Relaxed structures from a DFT study of these cases:
- a P vacancy with added H near the interface of pseudomorphic In0.5Ga0.5As on InP(001)
- a P vacancy near the interface of pseudomorphic In0.5Ga0.5As on InP(001)

They can include metastable forms and reference structures, such as a clean host or a free molecule. Learned potentials proposed many of the starting structures, and made any amorphous part.

A periodic cell (As56Ga24HIn72P39), relaxed in r2SCAN:
192
Lattice="11.8138 0 0 0 11.8138 0 0 0 35.5036" pbc="T T T"
As 4.375 1.567 0.765
As 10.284 1.569 0.765
As 1.533 4.334 0.766
As 7.443 4.335 0.765
As 4.377 7.476 0.766
As 10.282 7.474 0.766
As 1.536 10.242 0.766
As 7.44 10.241 0.765
In 0.002 -0.001 2.205
Ga 2.955 2.951 2.24
Ga 8.862 2.953 2.241
In 0.001 5.904 2.207
In 5.91 5.906 2.205
Ga 2.956 8.86 2.241
Ga 8.861 8.859 2.24
In 5.908 11.812 2.206
As 1.602 1.46 3.687
As 7.509 1.46 3.686
As 4.304 4.448 3.685
As 10.211 4.448 3.688
As 1.602 7.367 3.686
As 7.509 7.367 3.687
As 4.304 10.355 3.688
As 10.21 10.356 3.685
In -0.001 2.955 5.141
In 5.906 2.955 5.138
In 5.906 8.861 5.141
In 11.812 8.862 5.137
Ga 2.952 0.002 5.167
Ga 8.859 0.002 5.165
Ga 2.953 5.908 5.164
Ga 8.859 5.909 5.166
As 4.315 1.482 6.617
As 10.222 1.48 6.618
As 1.587 4.434 6.617
As 7.491 4.434 6.617
As 4.314 7.386 6.618
As 10.223 7.389 6.617
As 1.584 10.339 6.617
As 7.493 10.34 6.618
In 5.903 0.005 8.094
In 11.81 0.003 8.095
Ga 2.95 2.958 8.077
Ga 8.857 2.959 8.075
In -0.001 5.914 8.093
In 5.903 5.91 8.095
Ga 2.947 8.863 8.076
Ga 8.857 8.865 8.077
As 1.591 1.49 9.549
As 7.498 1.492 9.549
As 10.214 4.431 9.545
As 7.499 7.397 9.549
As 4.302 10.333 9.545
As 4.304 4.429 9.551
As 1.59 7.399 9.555
As 10.213 10.334 9.551
Ga 2.947 0.002 11.005
Ga 8.854 0.007 11.005
In 5.901 2.96 11.028
In 11.809 2.964 11.022
Ga 2.948 5.913 11.012
Ga 8.858 5.914 11.005
In 5.897 8.866 11.021
In 11.806 8.868 11.036
As 4.312 1.46 12.476
As 10.217 1.474 12.474
As 1.581 4.453 12.484
As 7.495 4.454 12.477
As 4.313 7.376 12.483
As 10.215 7.374 12.489
As 1.582 10.364 12.488
As 7.481 10.363 12.473
Ga 2.948 2.952 13.911
Ga 8.855 2.961 13.918
Ga 2.944 8.864 13.925
Ga 8.838 8.872 13.914
In 5.901 0.007 13.983
In 11.81 0.027 13.979
In 5.913 5.919 13.976
In 11.809 5.916 13.99
As 1.593 1.53 15.424
As 7.501 1.52 15.418
As 4.328 4.378 15.385
As 10.199 4.401 15.416
As 1.601 7.42 15.417
As 7.495 7.432 15.425
As 4.3 10.317 15.415
As 10.176 10.345 15.386
Ga 2.949 0.01 16.847
Ga 2.984 5.874 16.804
Ga 8.85 5.911 16.848
Ga 8.843 0.02 16.862
In 5.909 2.953 16.936
In 11.795 2.969 16.938
In 5.89 8.879 16.937
In 11.772 8.9 16.863
As 1.549 4.56 18.312
As 4.339 7.274 18.31
As 10.286 7.293 18.301
As 1.53 10.428 18.297
As 4.35 1.39 18.355
As 10.268 1.379 18.365
As 7.437 4.546 18.357
As 7.448 10.44 18.361
In 2.554 8.518 19.837
In 2.928 2.99 19.895
In 8.935 3.042 19.913
In 5.87 5.934 19.945
In 0.361 6.327 19.884
In 8.889 8.84 19.882
In 0.021 11.785 19.932
In 5.824 11.744 19.958
P 10.537 4.604 21.28
P 4.254 10.134 21.284
P 1.469 1.498 21.384
P 7.377 1.5 21.356
P 4.331 4.513 21.436
P 7.38 7.409 21.384
P 10.458 10.199 21.415
In 11.797 3 22.822
In 8.906 5.891 22.784
H 1.499 7.348 22.754
In 5.862 8.876 22.823
In 2.969 11.769 22.785
In 8.891 11.782 22.811
In 5.884 2.974 22.86
In 0.089 8.762 23.043
In 2.888 5.963 23.065
P 4.426 1.443 24.299
P 10.34 1.48 24.292
P 7.414 4.436 24.297
P 7.377 10.335 24.294
P 1.445 4.381 24.404
P 10.309 7.329 24.38
P 4.474 7.41 24.398
P 1.526 10.36 24.374
In 5.92 -0.001 25.792
In 11.803 0.018 25.803
In 2.977 2.904 25.824
In 8.859 2.938 25.791
In 5.952 5.882 25.82
In 8.838 8.87 25.807
In 11.797 5.877 25.869
In 2.981 8.875 25.867
P 1.478 1.458 27.302
P 7.388 1.47 27.281
P 4.447 4.413 27.28
P 10.318 4.397 27.314
P 1.481 7.376 27.299
P 7.395 7.378 27.302
P 10.335 10.339 27.275
P 4.462 10.355 27.313
In 0.004 2.938 28.782
In 5.916 2.943 28.77
In 2.966 5.893 28.766
In 8.864 5.898 28.788
In 5.919 8.854 28.783
In 11.812 8.86 28.765
In 2.961 11.807 28.788
In 8.863 11.81 28.768
P 1.491 4.414 30.245
P 4.43 7.381 30.246
P 10.339 7.389 30.248
P 1.483 10.319 30.249
P 4.432 1.483 30.254
P 10.334 1.472 30.253
P 7.389 4.413 30.255
P 7.401 10.325 30.252
In 0.009 5.902 31.705
In 5.909 5.9 31.712
In 2.956 8.85 31.747
In 0.004 11.804 31.712
In 5.913 11.808 31.71
In 8.865 2.946 31.752
In 2.96 2.95 31.753
In 8.868 8.855 31.753
P 1.475 1.448 33.205
P 7.381 1.448 33.209
P 4.439 4.45 33.211
P 10.349 4.45 33.202
P 1.475 7.354 33.208
P 7.382 7.355 33.205
P 4.439 10.354 33.202
P 10.348 10.354 33.211
In 0.004 2.95 34.66
In 5.911 2.949 34.664
In 2.957 5.903 34.719
In 8.866 5.903 34.713
In 0.005 8.854 34.665
In 5.91 8.856 34.66
In 2.958 11.809 34.713
In 8.864 11.81 34.717

A periodic cell (As56Ga24HIn72P39), relaxed in r2SCAN:
192
Lattice="11.8138 0 0 0 11.8138 0 0 0 35.5036" pbc="T T T"
As 4.372 1.558 0.758
As 10.277 1.556 0.757
As 1.529 4.325 0.758
As 7.435 4.324 0.758
As 4.368 7.462 0.754
As 10.279 7.465 0.756
As 1.529 10.231 0.757
As 7.437 10.232 0.758
Ga 2.953 2.944 2.236
Ga 8.859 2.943 2.235
In 0 5.898 2.201
In 5.905 5.897 2.2
Ga 2.952 8.849 2.234
Ga 8.86 8.851 2.235
In -0.001 11.804 2.201
In 5.907 11.804 2.201
As 1.602 1.451 3.687
As 7.509 1.45 3.687
As 4.304 4.439 3.687
As 10.211 4.438 3.685
As 1.602 7.357 3.687
As 7.509 7.358 3.687
As 4.304 10.344 3.685
As 10.212 10.345 3.687
In 0.002 2.948 5.143
In 5.909 2.947 5.142
In 0.002 8.853 5.143
In 5.908 8.854 5.143
Ga 2.955 5.901 5.17
Ga 8.864 5.9 5.169
Ga 2.956 11.806 5.168
Ga 8.862 11.807 5.169
As 4.322 1.47 6.625
As 10.227 1.472 6.625
As 1.591 4.425 6.626
As 7.498 4.423 6.625
As 4.319 7.38 6.627
As 10.23 7.377 6.628
As 1.591 10.331 6.625
As 7.497 10.331 6.625
Ga 2.959 2.95 8.086
Ga 8.865 2.95 8.089
In 0.008 5.904 8.112
In 5.912 5.904 8.103
Ga 2.955 8.859 8.091
Ga 8.864 8.856 8.086
In 0.004 11.81 8.104
In 5.913 11.812 8.108
As 1.601 1.482 9.562
As 7.509 1.483 9.57
As 4.317 4.42 9.562
As 10.222 4.42 9.568
As 1.602 7.393 9.575
As 7.507 7.389 9.563
As 4.315 10.329 9.567
As 10.221 10.328 9.563
Ga 2.958 0.003 11.026
In 0.007 2.95 11.045
In 5.914 2.957 11.048
Ga 2.972 5.91 11.027
Ga 8.866 5.909 11.027
In 5.912 8.858 11.044
Ga 8.87 11.812 11.029
In 11.809 8.86 11.052
As 4.32 1.47 12.506
As 10.237 1.457 12.511
As 1.593 4.459 12.493
As 7.503 4.452 12.508
As 4.346 7.358 12.517
As 10.214 7.372 12.516
As 7.503 10.348 12.504
As 1.596 10.351 12.501
Ga 2.962 2.984 13.935
Ga 8.873 2.962 13.942
Ga 2.958 8.85 13.933
In 5.915 0.001 13.992
In 0.008 5.916 14.002
In 5.952 5.92 14.045
Ga 8.846 8.859 13.97
In 0.014 11.807 14.013
As 1.608 1.543 15.419
As 7.517 1.511 15.422
As 10.218 4.418 15.441
As 1.605 7.421 15.441
As 4.316 10.291 15.417
As 10.228 10.284 15.447
As 4.308 4.429 15.451
As 7.539 7.42 15.532
Ga 2.98 0.027 16.803
Ga 8.861 11.801 16.842
In 5.928 2.975 16.919
In 11.812 2.976 16.94
Ga 2.931 5.915 16.901
Ga 8.965 5.928 16.97
In 5.846 8.843 16.997
In 11.797 8.816 16.978
As 4.411 1.348 18.307
As 10.236 1.406 18.32
As 7.478 10.399 18.338
As 1.51 10.519 18.268
As 1.533 4.534 18.381
As 7.433 4.573 18.357
As 4.231 7.333 18.478
As 10.489 7.178 18.558
In 2.985 2.912 19.842
In 5.965 0.004 19.924
In 11.801 0.058 19.909
In 8.851 2.985 19.891
In 8.894 8.791 19.866
In 5.864 5.918 19.974
In 2.872 9.097 19.963
In 0.376 5.877 20.373
H 1.536 8.749 21.289
P 10.325 10.34 21.328
P 1.47 1.509 21.385
P 7.384 1.516 21.391
P 4.402 4.378 21.379
P 10.358 4.374 21.401
P 7.376 7.399 21.393
P 4.492 10.38 21.418
In 2.588 5.825 22.547
In 2.98 0.051 22.847
In 8.889 5.899 22.82
In 0.083 8.999 22.777
In 8.822 11.783 22.845
In 11.76 2.892 22.919
In 5.901 2.97 22.887
In 5.851 8.796 22.89
P 4.223 7.268 24.143
P 10.446 7.398 24.216
P 1.452 4.372 24.343
P 7.392 4.455 24.322
P 7.362 10.289 24.32
P 1.526 10.368 24.335
P 10.284 1.411 24.36
P 4.45 1.479 24.359
In 5.801 5.905 25.702
In 8.9 8.825 25.746
In 2.952 2.938 25.821
In 8.834 2.947 25.811
In 0.005 5.891 25.781
In 2.96 8.796 25.764
In 5.911 11.78 25.813
In 11.795 11.785 25.823
P 7.351 7.355 27.183
P 1.467 1.45 27.283
P 7.371 1.457 27.286
P 4.422 4.43 27.276
P 10.327 4.429 27.263
P 1.467 7.365 27.273
P 4.417 10.293 27.255
P 10.327 10.296 27.279
In 11.802 2.945 28.747
In 8.817 5.895 28.717
In 5.92 8.834 28.722
In 2.945 11.775 28.749
In 5.894 2.943 28.753
In 2.943 5.898 28.76
In 11.807 8.83 28.761
In 8.855 11.792 28.756
P 4.411 1.462 30.221
P 10.327 1.469 30.226
P 1.473 4.407 30.23
P 7.379 4.41 30.227
P 4.432 7.38 30.221
P 10.3 7.364 30.215
P 1.473 10.304 30.235
P 7.38 10.305 30.223
In 2.945 2.934 31.728
In 8.854 2.94 31.727
In 5.9 5.893 31.692
In 11.794 5.891 31.683
In 2.956 8.841 31.73
In 8.852 8.842 31.729
In 5.899 11.796 31.684
In 11.809 11.799 31.691
P 1.464 1.438 33.194
P 7.37 1.438 33.185
P 4.429 4.436 33.188
P 10.335 4.437 33.193
P 1.461 7.343 33.182
P 7.371 7.345 33.194
P 4.432 10.346 33.192
P 10.336 10.344 33.188
In 5.903 2.94 34.647
In 11.812 8.847 34.646
In 11.809 2.941 34.651
In 2.945 5.892 34.697
In 8.856 5.894 34.704
In 5.904 8.848 34.652
In 2.95 11.8 34.703
In 8.855 11.801 34.699

A periodic cell (As56Ga24HIn72P39, charge +2), relaxed in r2SCAN:
192
Lattice="11.8138 0 0 0 11.8138 0 0 0 35.5036" pbc="T T T"
As 4.377 1.566 0.767
As 10.283 1.566 0.767
As 1.535 4.332 0.768
As 7.442 4.332 0.767
As 4.377 7.472 0.767
As 10.284 7.473 0.768
As 1.534 10.237 0.765
As 7.442 10.24 0.768
In 5.911 0 2.206
Ga 2.958 2.953 2.242
Ga 8.864 2.953 2.241
In 0.005 5.906 2.206
In 5.911 5.906 2.206
Ga 2.957 8.86 2.24
Ga 8.864 8.86 2.241
In 0.005 11.812 2.205
As 1.603 1.463 3.685
As 7.511 1.463 3.685
As 4.305 4.452 3.686
As 10.212 4.452 3.685
As 1.604 7.37 3.685
As 7.51 7.37 3.685
As 4.305 10.359 3.684
As 10.212 10.359 3.685
In 0.003 2.962 5.132
In 5.91 2.961 5.13
In 0.003 8.867 5.131
In 5.909 8.868 5.131
Ga 2.956 0.008 5.159
Ga 8.863 0.008 5.16
Ga 2.955 5.915 5.16
Ga 8.863 5.914 5.16
As 4.318 1.491 6.613
As 10.224 1.491 6.614
As 1.587 4.442 6.616
As 7.495 4.44 6.612
As 4.317 7.399 6.614
As 10.225 7.398 6.613
As 1.588 10.347 6.612
As 7.494 10.348 6.614
In 0.002 0.015 8.077
In 5.908 0.017 8.08
Ga 2.955 2.97 8.063
Ga 8.86 2.969 8.064
In 0 5.925 8.082
In 5.908 5.922 8.076
Ga 2.954 8.879 8.064
Ga 8.861 8.876 8.063
As 1.595 1.502 9.54
As 7.502 1.503 9.545
As 4.31 4.444 9.542
As 10.213 4.444 9.543
As 1.594 7.415 9.546
As 7.502 7.408 9.539
As 4.307 10.353 9.545
As 10.216 10.352 9.541
Ga 2.953 0.027 10.99
Ga 8.862 0.024 10.989
In 0 2.974 11
In 5.908 2.978 11.008
Ga 2.954 5.932 10.984
Ga 8.856 5.929 10.989
In 0.001 8.892 11.009
In 5.909 8.883 10.999
As 4.314 1.492 12.476
As 10.224 1.492 12.473
As 1.587 4.472 12.463
As 7.493 4.471 12.48
As 4.319 7.397 12.469
As 10.222 7.396 12.468
As 1.582 10.393 12.48
As 7.495 10.375 12.467
In 5.913 0.032 13.947
Ga 2.953 2.995 13.89
Ga 8.863 2.981 13.899
In 11.808 5.927 13.944
Ga 2.955 8.896 13.88
Ga 8.864 8.892 13.889
In 0.001 0.052 13.971
In 5.899 5.934 13.959
As 7.51 1.538 15.399
As 1.587 1.595 15.419
As 4.294 4.431 15.415
As 10.217 4.429 15.409
As 1.603 7.442 15.379
As 7.524 7.433 15.397
As 4.299 10.341 15.39
As 10.211 10.34 15.396
Ga 8.865 0.036 16.812
Ga 2.964 0.075 16.775
Ga 2.919 5.936 16.808
Ga 8.862 5.918 16.827
In 5.908 2.981 16.886
In 5.926 8.898 16.853
In 11.804 8.864 16.855
In 0.005 3.046 16.956
As 4.359 1.415 18.319
As 10.284 1.404 18.321
As 7.452 4.546 18.324
As 4.403 7.254 18.307
As 10.269 7.327 18.323
As 1.495 10.514 18.256
As 7.434 10.481 18.303
As 1.536 4.662 18.433
In 3.279 9.196 19.54
In 8.83 8.896 19.839
In 11.807 0.037 19.939
In 5.936 0.068 19.917
In 2.926 2.962 19.872
In 8.881 2.982 19.866
In 5.96 5.929 19.954
In 11.739 6.021 20.032
P 10.342 10.306 21.345
P 1.483 1.498 21.389
P 7.427 1.506 21.387
P 4.484 4.37 21.358
P 10.354 4.413 21.419
H 0.552 7.392 21.393
P 7.426 7.408 21.39
P 4.484 10.343 21.408
In 11.712 8.762 22.809
In 5.939 2.891 22.912
In 11.81 2.918 22.885
In 8.84 5.864 22.882
In 5.958 8.84 22.875
In 2.933 11.799 22.854
In 8.876 11.791 22.86
In 3.255 5.585 23.161
P 1.474 10.212 24.232
P 4.42 1.43 24.344
P 10.346 1.439 24.343
P 7.399 10.33 24.343
P 1.454 4.386 24.388
P 7.382 4.398 24.365
P 10.33 7.319 24.351
P 4.468 7.394 24.369
In 8.873 2.916 25.845
In 2.93 8.839 25.847
In 8.87 8.848 25.833
In 0.009 11.727 25.777
In 5.913 11.788 25.843
In 2.968 2.884 25.879
In 0.003 5.901 25.881
In 5.943 5.872 25.881
P 1.464 1.396 27.276
P 7.387 1.449 27.301
P 4.433 4.402 27.306
P 10.345 4.398 27.304
P 1.486 7.362 27.322
P 7.407 7.369 27.308
P 4.43 10.308 27.289
P 10.353 10.307 27.293
In 0.008 2.906 28.779
In 5.919 2.927 28.798
In 2.964 5.878 28.811
In 8.875 5.879 28.804
In 0.004 8.842 28.806
In 5.909 8.839 28.791
In 2.962 11.78 28.798
In 8.871 11.789 28.788
P 1.484 4.384 30.244
P 7.396 10.308 30.247
P 4.428 1.462 30.25
P 10.337 1.459 30.253
P 7.395 4.401 30.256
P 4.433 7.371 30.257
P 10.338 7.371 30.26
P 1.489 10.308 30.262
In 0.009 5.88 31.719
In 5.917 5.889 31.727
In 0.007 11.797 31.728
In 5.916 11.795 31.719
In 2.961 2.932 31.765
In 8.87 2.934 31.764
In 2.962 8.841 31.77
In 8.864 8.844 31.766
P 1.476 1.439 33.212
P 7.382 1.439 33.207
P 4.44 4.439 33.207
P 10.348 4.438 33.209
P 1.476 7.34 33.206
P 7.383 7.347 33.212
P 4.443 10.348 33.209
P 10.346 10.346 33.209
In 0.007 2.943 34.671
In 5.914 2.942 34.668
In 2.961 5.895 34.724
In 8.868 5.897 34.724
In 0.006 8.847 34.666
In 5.914 8.851 34.671
In 2.962 11.803 34.724
In 8.867 11.804 34.723

A periodic cell (As56Ga24HIn72P39), relaxed in r2SCAN:
192
Lattice="11.8138 0 0 0 11.8138 0 0 0 35.5036" pbc="T T T"
As 4.384 1.574 0.759
As 10.289 1.572 0.758
As 1.544 4.343 0.755
As 7.448 4.339 0.758
As 4.383 7.48 0.758
As 10.291 7.48 0.758
As 1.54 10.245 0.757
As 7.45 10.248 0.757
In 0.007 0 2.201
In 5.914 0.001 2.202
Ga 2.961 2.956 2.235
Ga 8.867 2.954 2.236
In 0.008 5.908 2.201
In 5.913 5.907 2.202
Ga 2.96 8.861 2.235
Ga 8.868 8.862 2.236
As 1.608 1.461 3.686
As 7.516 1.46 3.687
As 4.311 4.449 3.688
As 10.218 4.448 3.686
As 1.609 7.367 3.687
As 7.515 7.368 3.686
As 4.311 10.355 3.686
As 10.219 10.355 3.688
In 0.004 2.953 5.143
In 5.912 2.952 5.143
In 0.006 8.859 5.143
In 5.911 8.859 5.143
Ga 8.865 0 5.169
Ga 2.957 5.907 5.17
Ga 8.865 5.906 5.168
Ga 2.958 11.812 5.169
As 4.323 1.476 6.625
As 10.229 1.477 6.626
As 1.591 4.43 6.627
As 7.5 4.428 6.625
As 4.322 7.383 6.627
As 10.229 7.383 6.624
As 1.594 10.334 6.628
As 7.498 10.336 6.625
Ga 2.956 2.95 8.085
Ga 8.862 2.95 8.09
In 0 5.907 8.108
In 5.909 5.903 8.105
Ga 2.957 8.855 8.093
Ga 8.863 8.858 8.085
In 0.003 11.812 8.104
In 5.908 11.811 8.107
As 1.599 1.482 9.563
As 7.503 1.481 9.569
As 4.313 4.417 9.564
As 10.218 4.419 9.566
As 1.596 7.387 9.573
As 7.505 7.388 9.562
As 4.314 10.326 9.569
As 10.218 10.327 9.562
In 0.004 2.95 11.043
Ga 2.951 5.891 11.029
Ga 8.858 5.904 11.025
In 0.002 8.867 11.049
In 5.911 8.854 11.046
Ga 2.952 11.81 11.027
Ga 8.861 11.807 11.027
In 5.903 2.948 11.05
As 4.313 1.454 12.512
As 10.23 1.455 12.499
As 1.597 4.421 12.518
As 7.489 4.446 12.506
As 4.309 7.365 12.495
As 10.23 7.361 12.497
As 7.501 10.344 12.509
As 1.582 10.366 12.513
Ga 8.863 2.947 13.929
Ga 8.871 8.849 13.944
Ga 2.945 8.855 13.938
In 0.004 0.023 14.03
Ga 2.945 2.917 13.982
In 0.012 5.907 13.995
In 5.878 5.896 14.002
In 5.901 11.801 14.005
As 7.51 1.504 15.421
As 10.23 4.387 15.418
As 1.601 7.417 15.439
As 7.486 7.413 15.418
As 4.287 10.297 15.438
As 10.236 10.29 15.443
As 1.602 1.484 15.531
As 4.276 4.395 15.458
Ga 8.878 -0.001 16.838
Ga 8.841 5.882 16.806
In 5.891 2.931 16.923
Ga 2.951 5.934 16.901
In 5.891 8.863 16.935
In 0.019 3.018 16.996
In 0.048 8.884 16.976
Ga 2.933 11.71 16.969
As 10.318 1.343 18.334
As 7.485 4.482 18.309
As 10.207 7.312 18.278
As 7.426 10.471 18.316
As 4.331 1.385 18.359
As 4.378 7.287 18.373
As 1.506 4.66 18.476
As 1.66 10.215 18.56
In 5.884 0.002 19.942
In 8.863 2.888 19.874
In 2.95 2.99 19.922
In 5.958 5.871 19.894
In 8.808 8.872 19.858
In 0.072 11.777 19.918
In 11.587 5.976 20.017
In 2.995 8.475 20.327
P 10.316 10.334 21.33
P 1.48 1.501 21.394
P 7.364 1.492 21.391
P 10.278 4.346 21.422
P 4.467 4.437 21.377
H 0.109 7.313 21.354
P 7.372 7.407 21.386
P 4.476 10.3 21.409
In 3.029 6.269 22.526
In 8.89 0.037 22.847
In 11.651 8.772 22.793
In 2.959 11.781 22.823
In 0.065 3.007 22.894
In 5.889 2.954 22.887
In 8.807 5.877 22.85
In 5.97 8.91 22.924
P 1.589 4.64 24.142
P 1.455 10.223 24.214
P 4.404 1.463 24.324
P 10.386 1.494 24.323
P 4.48 7.402 24.334
P 7.375 4.408 24.359
P 10.292 7.327 24.352
P 7.446 10.39 24.363
In 2.951 3.058 25.7
In 0.032 11.768 25.747
In 5.909 0.024 25.813
In 8.892 2.947 25.814
In 0.062 5.896 25.766
In 5.913 5.906 25.818
In 2.965 8.85 25.779
In 8.878 8.877 25.834
P 1.5 1.504 27.183
P 7.398 1.485 27.287
P 4.426 4.438 27.276
P 10.379 4.442 27.257
P 1.49 7.389 27.274
P 7.396 7.387 27.286
P 4.429 10.344 27.263
P 10.375 10.346 27.283
In 2.962 0.04 28.717
In 0.023 2.936 28.722
In 8.894 5.913 28.749
In 8.878 0.004 28.758
In 5.914 2.964 28.753
In 2.959 5.914 28.762
In 0.027 8.864 28.763
In 5.907 8.869 28.751
P 4.434 1.493 30.227
P 10.352 1.492 30.225
P 1.489 4.412 30.222
P 7.408 4.433 30.222
P 4.434 7.398 30.234
P 10.352 7.398 30.235
P 7.4 10.332 30.227
P 1.506 10.358 30.216
In 0.015 0.006 31.691
In 5.917 0.005 31.687
In 2.964 2.958 31.733
In 8.874 2.96 31.726
In 0.014 5.902 31.69
In 5.923 5.913 31.69
In 2.965 8.879 31.726
In 8.871 8.863 31.732
P 1.482 1.458 33.195
P 7.39 1.459 33.186
P 4.45 4.459 33.189
P 10.354 4.456 33.194
P 1.483 7.367 33.183
P 7.389 7.365 33.194
P 4.449 10.368 33.194
P 10.355 10.365 33.189
In 5.917 2.956 34.648
In 0.01 8.861 34.647
In 2.963 0.004 34.706
In 8.87 0.004 34.7
In 0.009 2.956 34.653
In 2.965 5.914 34.697
In 8.87 5.909 34.705
In 5.917 8.864 34.652

A periodic cell (As56Ga24HIn72P39, charge -1, net moment 1 μB), relaxed in r2SCAN:
192
Lattice="11.8138 0 0 0 11.8138 0 0 0 35.5036" pbc="T T T"
As 4.366 1.56 0.761
As 10.272 1.56 0.759
As 1.523 4.327 0.761
As 7.431 4.327 0.761
As 4.364 7.467 0.757
As 10.273 7.466 0.761
As 1.525 10.234 0.76
As 7.432 10.234 0.761
Ga 2.949 2.947 2.236
Ga 8.856 2.946 2.236
In 5.902 5.902 2.2
In 11.809 5.901 2.202
Ga 2.95 8.853 2.236
Ga 8.856 8.853 2.236
In 5.904 11.808 2.201
In 11.81 11.808 2.201
As 1.6 1.453 3.687
As 7.507 1.453 3.687
As 4.303 4.441 3.686
As 10.21 4.44 3.687
As 1.6 7.36 3.687
As 7.507 7.36 3.687
As 4.303 10.348 3.686
As 10.21 10.347 3.686
In 0.002 2.95 5.143
In 5.909 2.951 5.142
In 0.002 8.857 5.143
In 5.909 8.858 5.143
Ga 2.956 5.904 5.169
Ga 8.863 5.903 5.169
Ga 2.956 11.81 5.168
Ga 8.863 11.809 5.168
As 4.324 1.473 6.623
As 10.23 1.472 6.623
As 1.593 4.426 6.623
As 7.5 4.426 6.623
As 4.322 7.381 6.623
As 10.232 7.379 6.624
As 1.593 10.335 6.621
As 7.5 10.333 6.624
In 0.008 -0.001 8.105
In 5.917 0.002 8.107
Ga 2.962 2.953 8.087
Ga 8.869 2.953 8.086
In 0.012 5.906 8.109
In 5.916 5.908 8.104
Ga 2.96 8.862 8.086
Ga 8.869 8.858 8.087
As 1.606 1.485 9.56
As 7.515 1.486 9.562
As 4.322 4.422 9.559
As 10.228 4.419 9.561
As 1.608 7.396 9.563
As 7.514 7.391 9.56
As 4.322 10.328 9.559
As 10.229 10.326 9.561
Ga 2.967 0.003 11.023
Ga 8.877 0.002 11.025
In 0.013 2.953 11.047
In 5.923 2.959 11.046
Ga 2.976 5.917 11.023
Ga 8.875 5.909 11.025
In 5.92 8.863 11.045
In 0.008 8.858 11.052
As 4.333 1.466 12.494
As 10.244 1.456 12.504
As 1.598 4.467 12.483
As 7.515 4.451 12.5
As 4.351 7.362 12.508
As 10.231 7.367 12.507
As 1.609 10.35 12.494
As 7.513 10.354 12.495
Ga 2.973 2.988 13.917
Ga 8.881 2.96 13.945
Ga 2.973 8.856 13.939
In 5.929 0.005 13.996
In 0.012 5.91 14.015
In 5.961 5.923 14.033
Ga 8.866 8.863 13.958
In 0.023 11.805 14.009
As 1.62 1.55 15.39
As 7.529 1.512 15.429
As 4.33 4.416 15.426
As 10.224 4.403 15.449
As 1.617 7.422 15.433
As 4.335 10.3 15.419
As 10.236 10.288 15.439
As 7.557 7.421 15.497
Ga 2.991 0.053 16.793
In 0.007 2.945 16.945
In 5.938 2.975 16.933
Ga 2.955 5.902 16.874
Ga 8.877 11.802 16.86
Ga 8.957 5.931 16.963
In 0.005 8.832 16.974
In 5.896 8.849 16.98
As 1.536 10.544 18.236
As 4.413 1.366 18.324
As 1.553 4.516 18.339
As 10.261 1.377 18.355
As 7.442 4.568 18.37
As 4.297 7.312 18.407
As 7.502 10.402 18.357
As 10.466 7.196 18.517
In 5.971 0.007 19.938
In 2.986 2.941 19.872
In 8.864 2.977 19.911
In 8.933 8.81 19.912
In 2.901 9.038 19.863
In 5.854 5.907 19.993
In 11.81 11.797 19.954
In 0.371 5.917 20.282
H 1.628 8.635 21.091
P 1.468 1.504 21.382
P 7.397 1.507 21.413
P 10.367 4.404 21.388
P 4.319 4.467 21.433
P 7.377 7.398 21.395
P 10.447 10.211 21.429
P 4.478 10.36 21.376
In 2.442 6.008 22.616
In 2.963 0.012 22.835
In 8.879 5.893 22.841
In 0.282 8.679 22.815
In 8.877 11.73 22.83
In 11.76 2.907 22.903
In 5.86 2.988 22.865
In 5.846 8.811 22.878
P 4.24 7.299 24.18
P 10.284 1.419 24.35
P 4.425 1.475 24.34
P 7.366 4.444 24.323
P 10.362 7.381 24.302
P 7.355 10.3 24.32
P 1.502 10.358 24.337
P 1.421 4.389 24.358
In 5.799 5.915 25.71
In 2.932 2.941 25.805
In 8.819 2.94 25.798
In 11.766 5.878 25.806
In 2.956 8.834 25.771
In 8.851 8.825 25.778
In 5.896 11.793 25.797
In 11.794 11.785 25.806
P 7.32 7.355 27.232
P 1.452 1.458 27.289
P 7.358 1.458 27.289
P 4.407 4.429 27.273
P 10.296 4.407 27.295
P 1.454 7.369 27.267
P 4.417 10.313 27.276
P 10.313 10.308 27.281
In 5.88 2.947 28.747
In 2.926 5.902 28.748
In 8.802 5.894 28.733
In 5.895 8.841 28.744
In 11.796 8.835 28.748
In 2.933 11.789 28.749
In 11.791 2.939 28.757
In 8.845 11.795 28.754
P 4.402 1.469 30.231
P 10.313 1.467 30.242
P 1.462 4.412 30.237
P 7.361 4.408 30.241
P 4.407 7.379 30.235
P 10.295 7.37 30.221
P 1.462 10.308 30.238
P 7.371 10.311 30.236
In 2.935 2.941 31.728
In 8.842 2.942 31.731
In 5.884 5.896 31.695
In 11.787 5.897 31.683
In 2.938 8.846 31.732
In 8.846 8.845 31.73
In 5.89 11.803 31.687
In 11.8 11.798 31.693
P 1.456 1.441 33.197
P 7.361 1.44 33.197
P 4.418 4.439 33.198
P 10.327 4.441 33.197
P 1.45 7.346 33.194
P 7.362 7.348 33.198
P 4.422 10.349 33.196
P 10.329 10.345 33.197
In 11.803 2.945 34.649
In 5.896 8.852 34.65
In 5.895 2.944 34.65
In 2.938 5.897 34.701
In 8.849 5.898 34.703
In 11.803 8.85 34.651
In 2.944 11.805 34.702
In 8.849 11.804 34.701
